First-principles data

When TiW (R-3m, No. 166) is calculated with PW91, the DOS near EF (about ±0.2 eV) is 1.512 states/eV per atom and the mean carrier speed at the Fermi energy is 3.724 10⁵ m/s.